Calculations on the reaction Ru(EtCp)2* → Ru(cyclo[C(CHCH3)CHCHCHCH])(EtCp)* + H* on Ru(0001) precovered with 10.1 H per nm² (lateral cell area: 1.59 nm²) with RPBE//rev-vdW-DF2 (remark: the search may have missed a lower arrangement of the layer) yield a transition-state destabilisation relative to the clean surface, both energies referenced to the gas (positive = less stable) of 0.37 eV.

Calculations on the reaction Mo(N(CH3)2)4* → Mo(N(CH3)2)3* + N(CH3)2* on Mo(110) precovered with 11.4 O per nm² (lateral cell area: 1.75 nm²) with r²SCAN+rVV10//rev-vdW-DF2 (remark: the same calculation in rev-vdW-DF2 missed its lab check on clean surfaces' barriers; the layer has a lower arrangement that the search missed; the saddle has no imaginary mode on a rigid slab; the layer rearranges into a higher form than its reference, and a lower one may exist; getting through the layer probably has a higher barrier; it binds differently on the clean surface) yield a transition-state destabilisation relative to the clean surface, both energies referenced to the gas (positive = less stable) of 2.03 eV.